- clean Ru(0001), surface Ru atom (bonded to 9 Ru, and to 2 C of the adsorbate; 0.1 Å above the adsorbate-free surface's top heavy atom; one of 2 alike) beside intact adsorbed HfCp2Cl2, at a coverage of 0.99/nm²: r²SCAN+rVV10 (remark: partly dissociated, with a bond stretched by over 18%) smallest bond length d(Ru–Ru) 2.59 Å, Ru-Ru bond length (max) 2.76 Å, min. Ru-C bond length (C in adsorbate) 2.18 Å, maximum Ru–C bond distance to the adsorbate 2.25 Å